Computed values

compound & symmetry & functional & result & expt. \\
\hline
Nb2FeRuAs2 & Pm & r²SCAN & gap slope with pressure -4.6 meV/GPa; calculated gap slope with log volume 0.92 eV; calculated least direct gap slope with log volume 0.92 eV; hydrostatic bulk modulus 199 GPa & - \\
Hg3Se2Cl2 & No. 199 & r2SCAN+rVV10 & gap slope with pressure -20.5 meV/GPa; calculated gap slope with log volume 0.57 eV; calculated least direct gap slope with log volume -0.34 eV; hydrostatic bulk modulus 27.7 GPa & - \\
ZnBr2 & No. 142 & r2SCAN+rVV10 & gap slope with pressure -103 meV/GPa; calculated gap slope with log volume 1.37 eV; calculated least direct gap slope with log volume 1.37 eV; hydrostatic bulk modulus 13.3 GPa & - \\
KTiPSe5 & No. 12 & r2SCAN+rVV10 & gap slope with pressure -65.8 meV/GPa; calculated gap slope with log volume 1.22 eV; calculated least direct gap slope with log volume 2.02 eV; hydrostatic bulk modulus 18.5 GPa & - \\
SrCu(CO3)2 & No. 2 & r²SCAN & gap slope with pressure 31.5 meV/GPa; calculated gap slope with log volume -1.40 eV; calculated least direct gap slope with log volume 3.70 eV; log moment slope with log volume 0.15; hydrostatic bulk modulus 44.4 GPa & - \\
In7GaO12 & C2/c & r²SCAN & gap slope with pressure 33.5 meV/GPa; calculated gap slope with log volume -5.78 eV; calculated least direct gap slope with log volume -5.68 eV; hydrostatic bulk modulus 172 GPa & - \\
Ag2SiP2 & No. 122 & r²SCAN & gap slope with pressure -41.1 meV/GPa; calculated gap slope with log volume 3.87 eV; calculated least direct gap slope with log volume 4.13 eV; hydrostatic bulk modulus 94.2 GPa & - \\
Y2Se2S & No. 71 & r2SCAN+rVV10 & gap slope with pressure -63.6 meV/GPa; calculated gap slope with log volume 3.00 eV; calculated least direct gap slope with log volume 2.20 eV; hydrostatic bulk modulus 47.1 GPa & - \\
Ba2SnTe3 & C2/c & r2SCAN+rVV10 & gap slope with pressure -98.5 meV/GPa; calculated gap slope with log volume 3.13 eV; calculated least direct gap slope with log volume 3.10 eV; hydrostatic bulk modulus 31.8 GPa & - \\
Ba2MnSe3 & No. 62 & r2SCAN+rVV10 & gap slope with pressure -53.5 meV/GPa; calculated gap slope with log volume 2.25 eV; calculated least direct gap slope with log volume 2.25 eV; log moment slope with log volume 0.09; hydrostatic bulk modulus 42.0 GPa & - \\
TlSe-type TlS & - & r2SCAN+rVV10 & gap slope with pressure -163 meV/GPa; calculated gap slope with log volume 5.36 eV; calculated least direct gap slope with log volume 2.79 eV; hydrostatic bulk modulus 32.9 GPa & bulk modulus 29 GPa (TlSe type (TlS I), polycrystal, 298 K, high-pressure X-ray diffraction) \\
SrCF & No. 12 & r²SCAN & gap slope with pressure -81.5 meV/GPa; calculated gap slope with log volume 4.60 eV; calculated least direct gap slope with log volume 3.55 eV; hydrostatic bulk modulus 56.4 GPa & - \\
Suzuki-type Li6MgBr8 & No. 225 & r²SCAN & gap slope with pressure 84.2 meV/GPa; calculated gap slope with log volume -2.09 eV; calculated least direct gap slope with log volume -2.09 eV; hydrostatic bulk modulus 24.8 GPa & - \\
BaAl4S7 & No. 31 & r²SCAN & gap slope with pressure -102 meV/GPa; calculated gap slope with log volume 3.60 eV; calculated least direct gap slope with log volume 2.64 eV; hydrostatic bulk modulus 35.2 GPa & - \\
HgCr2O4 & Fd-3m & r2SCAN+U & gap slope with pressure 6.0 meV/GPa; calculated gap slope with log volume -1.08 eV; calculated least direct gap slope with log volume -2.85 eV; log moment slope with log volume 0.23; hydrostatic bulk modulus 180 GPa & - \\
C14H24Br3CoN4 & P-1 & r2SCAN+rVV10 & gap slope with pressure -21.4 meV/GPa; calculated gap slope with log volume 0.30 eV; calculated least direct gap slope with log volume -0.29 eV; hydrostatic bulk modulus 14.0 GPa & - \\